According to r2SCAN, the (11-21) facet of hexagonal Sc3SiB4 in #187 has a surface energy γ of 2.1 J m-2.